Computed values

Calculations on an O atom (neighbours Ga at 1.92 Å (which has 5 O), In at 2.08 Å (4 O), In at 2.10 Å (4 O); 2.61 Å from the defect) at interstitial H (charge -1; as H on metal; nearest metals Zn at 1.6 Å, In at 2.1 Å, Zn at 2.1 Å, Ga at 3.0 Å and In at 3.2 Å) in amorphous InGaZnO4 with a low mass density of 4.75 g cm⁻³ with DFT (r2SCAN) (remark: not checked against measurements; a learned potential made the glass; usually not the lowest form at this charge; without the cell's charged background, about 0.2 eV higher per unit of positive charge; with the core hole its sign may differ) yield an initial-state O 1s binding-energy shift (relative to its element's mean in the defect-free film) of -0.23 eV and an initial-state O 1s binding-energy shift (relative to the same atom without the defect) of -0.80 eV.